Simulation summary

According to DD-RSH-CAM, the point defect V_O in BaAl2Sb2O7 (space group R32) (Wyckoff position 18f (-0.0, 0.59, 0.07)) has a (-/2-) charge transition level above the VBM of 5.50 eV and a (-/2-) charge transition level below the CBM of 0.29 eV.